the CCHCH$_{2}$CHCCH$_{2}$CH$_{2}$CO* + O* → CCHCH$_{2}$CHCCHCH$_{2}$CO* + OH* step on the (111) surface of Pt was studied in rev-vdW-DF2, where its C-H bond length in the transition state (breaking bond) equals 1.47 angstrom, its length of the forming H-O bond in the transition state equals 1.23 angstrom, its ν$_{imag}$ of the transition state (magnitude, slab frozen) equals 1509 cm-1, its transition-state net Bader charge of the adsorbate equals -0.75 e and its ZPE correction to the forward barrier equals -0.18 eV.

Within HISS, F on O's site in amorphous In-Ga oxide (In:Ga = 3:1) (at an O site originally bonded to Ga at 1.91 Å, In at 2.20 Å, In at 2.21 Å, In at 2.33 Å, Fermi level at the conduction band minimum, against ½F2 and ½O2) (remark: a learned potential made the glass; not checked against measurements; one site in one model; includes a lasting rearrangement of the glass) is found to have a formation energy in charge state +1 of -0.43 eV.